DFT results

Within rev-vdW-DF2, BHCl(ads) → BH(ads) + Cl(ads) on the Mo(110) surface (remark: this method missed its lab check) is found to have a reaction barrier measured from the adsorbed reactant of 0.29 eV.
CCN(ads) → C2(ads) + N(ads) on the Rh(211) surface was studied in optB88-vdW//rev-vdW-DF2 (remark: the same calculation in rev-vdW-DF2 missed its lab check), where its reaction barrier measured from the adsorbed reactant equals 1.63 eV.
the reaction RhH(PF3)4* → RhH(PF3)3* + PF3* on Si-terminated MnP-type RhSi(011) (axes b < a < c) precovered with 5.1 I per nm² (slab area 1.58 × 10⁻¹⁴ cm² per cell) was studied in r2SCAN+rVV10//rev-vdW-DF2 (remark: the same calculation in rev-vdW-DF2 missed its lab check on clean surfaces' barriers; the layer rearranges into a higher form than its reference, and a lower one may exist; the search may have missed a lower arrangement of the layer), where its reaction barrier measured from the adsorbed reactant equals 0.98 eV and its TS energy vs. gas-phase reactant equals 0.46 eV.
Within RPBE//rev-vdW-DF2, the reaction Ru(tmm)(CO)* → Ru(tmm)* + CO* on Ru(0001) (tmm: trimethylenemethane) is found to have a reaction barrier measured from the adsorbed reactant of 0.44 eV.